Computed values

formula, space group, case, theory, remark, result, experimental value
SrHfO3, R3m, -, GW (G0W0 from PBE), -, calculated electronic band gap 5.50 eV, "SrHfO3 (cubic perovskite, Pm-3m): band gap 6.1 eV"
zinc-blende Si0.5Sn0.5, -, -, r2SCAN meta-GGA, without LO-TO splitting, highest Γ-point phonon frequency 349 1/cm, -
tetragonal GeBiGaSe4, "I-4m2, no. 119", -, DFT (PBE), -, D(E) averaged from about 0.2 eV below to about 0.2 eV above E_F 0.278 states/eV per atom, -
orthorhombic ordered W0.5Mo0.5, "Cmme, no. 67", (001) in-plane biaxial strain of +0.8%, EAM (force field), without LO-TO splitting, highest Γ-point phonon frequency 271 1/cm, -